Calculated properties

We ran LDA on BiAuH4 (Cmmm, #65) (pressure: 6 GPa) and found that its N(E) within ~0.2 eV of EF is 0.210 states/eV per atom. We ran LDA on AlMo (Cmmm, #65) (uniaxial ε_[100] = +4.5%, ε⊥ = 0) and found that its N(E) within ~0.2 eV of EF is 0.671 states/eV per atom. When TaHf (R-3m, #166) is calculated with r²SCAN+rVV10, the N(E) within ~0.2 eV of EF is 1.221 states/eV per atom and the avg. Fermi velocity vF is 5.291 10⁵ m/s. We ran PW91 on Ge2Al2S5 (P-3m1, #164) (remark: doubtful) and found that its N(E) within ~0.2 eV of EF is 0.033 states/eV per atom.